With r2SCAN, we obtain for BeNiO2 in P42/mmc (temperature: 300, grain: 20) a lattice thermal conductivity along the c axis at 300 K (BTE, r2SCAN) of 91.14 W/(m·K).

Calculations on cubic Mo4SiO8 in F-43m, cubic with r2SCANh yield a total magnetic moment per atom of 0.0 Bohr magnetons per atom.

Calculations on the cubic Ta3Ir4In2Sb3(1 1 0) surface in P-43m, cubic with r2SCAN+rVV10 yield a surface energy of 2.1 J/m2.

Calculations on monoclinic Fe2CoNi in P2/m, monoclinic with r2SCAN yield a maximum atomic magnetic moment μ_max of 3.09 μB, a μ_0M_s of 2.20 T, an absolute spin polarisation at the Fermi level of 30 % and an energy gain of the FM state over the most stable alternative spin configuration of 70 meV per magnetic atom.

In the lab, TaC (rock-salt, Fm-3m) shows a formation enthalpy of -0.7504 eV/atom (298 K). Calculations on TaC in P63/mmc with vdW-DF-cx yield a ΔE_f of -0.7 eV atom⁻¹.

Calculations on monoclinic Se2S in C2, monoclinic (temperature: 300) with derived from AMSET without the carriers' screening of phonons (r2SCAN's bands fitted to HSE06's, with spin-orbit coupling), and from the phonons' Boltzmann equation (r2SCAN+rVV10) yield an n-type zT_max at 900 K with κ_lat extrapolated from 300 K of 1.08.

Calculations on orthorhombic MgTiSb2O8 in Cmmm, orthorhombic with DD-r2SCANH with spin-orbit coupling yield a bandgap difference (lowest direct − fundamental, DD-r2SCANH) of 0.00 eV.

With PBEsol, we obtain for Hg2Ta3Se6 in P3m1 a total magnetic moment per atom of 0.0 Bohr magnetons per atom.

Calculations on LuHfCN in R3m with r2SCAN yield a total magnetic moment per atom of 0.0 Bohr magnetons per atom.

With AMSET (on HSE06's bands), we obtain for monoclinic InGaSe3 in Cm, monoclinic (wavelength: 850, thickness: 800, diameter: 10, bias: 2.8, gap: HSE06, bands: hse06) a photodiode electron mobility μ_n of 234.2 cm2/V·s and a hole drift mobility in the photodiode of 18.2 cm2/V·s.

Calculations on hexagonal Ba5Nb2O9 in P63/mmc, hexagonal with r2SCAN yield a maximum atomic magnetic moment μ_max of 0.03 μB and a μ_0M_s of 0.00 T.

With r2SCAN, we obtain for orthorhombic MnTi2O4 in Pnnm, orthorhombic a G of 56 GPa and a Young's modulus of 151 GPa.

With r2SCAN, we obtain for the hexagonal Al2WO6(10-10) surface in P6/mcc, hexagonal a surface energy of 0.7 J/m2.

Calculations on Sr2PaP3 in Immm with DD-RSH-CAM with spin-orbit coupling yield a calculated energy by which the lowest direct gap exceeds the band gap with the DD-RSH-CAM functional of 0.38 eV.

With r2SCAN, we obtain for monoclinic ordered Cs0.5Rb0.5Bi in P21/c, monoclinic a volume of 49 Å3/atom.

With r2SCAN, we obtain for the rhombohedral CdGe4Si4S(10-14) surface in R3m, rhombohedral (remark: may be polar) a surface energy of 1.1 J/m2.

With r2SCAN, we obtain for zincblende GeC in F-43m, cubic (temperature: 300) a lattice thermal conductivity along the c axis at 300 K (BTE, r2SCAN) of 287.06 W/(m·K) and a lattice thermal conductivity enhancement on isotopic purification at 300 K (r2SCAN) of 308.1 %.

Calculations on rhombohedral MgMn5O7F in R3m, rhombohedral with r2SCAN+U yield a total magnetic moment per atom of 0.0 Bohr magnetons per atom.

With r2SCAN, we obtain for orthorhombic Ac3Os in Fddd, orthorhombic a volume of 42 Å3/atom.

With r2SCAN+rVV10, we obtain for rhombohedral Ba3CaCe3ThAs8 in R-3m, rhombohedral a G of 34 GPa and a Young's modulus of 87 GPa.

Calculations on orthorhombic ScTi3B6 in Amm2, orthorhombic (spin-orbit: if heavy) with r2SCAN yield a 300 K resistivity of 8-nm-wide square nanowires from r2SCAN, corrected for spin-orbit interaction where applicable of 18.2 μΩ cm.

Calculations on YScO2Se in P3m1 with HSE06 yield a calculated band gap E_g of 2.7 eV.

With r2SCAN, we obtain for rhombohedral LiSbP2S6 in R3, rhombohedral a mass density of 2.74 g/cm3, a formation energy ΔE_cp relative to the most competing phases of 3 meV/atom and an E_coh of 3.38 eV atom⁻¹.

Calculations on orthorhombic SrAl3 in Cmcm, orthorhombic with r2SCAN yield a volume of 24 Å3/atom.